Calculated properties

cubic CaVO3, 12 GPa; PBE; cell volume per atom 10 A^3/atom
InAl3Sb4 in Pmm2; PBEsol; cell volume per atom 29 A^3/atom
MoSSe in P-6m2, -1% uniaxial strain along [11-20]; MACE-MPA-0+D3(BJ) (machine-learned potential); cell volume per atom 19 A^3/atom
ordered RuGe0.5Si0.5 in P21/m; PBEsol; cell volume per atom 14 A^3/atom
ordered Sn0.5Si0.125Ge0.375 in P3m1; GFN1-xTB (tight binding); cell volume per atom 28 A^3/atom
HfMo3N4 (hafnium molybdenum nitride) in C2/m, +3.6% uniaxial deformation along [100]; PBEsol; cell volume per atom 10 A^3/atom
W2MoO9 (tungsten molybdenum oxide) in Cmmm, -0.5% (001) biaxial strain; MACE-MPA-0 (machine-learned potential); cell volume per atom 15 A^3/atom
Ba2TiMnO6 (barium titanium manganese oxide) in P4/mmm; PBEsol (remark: not the ground state); cell volume per atom 12 A^3/atom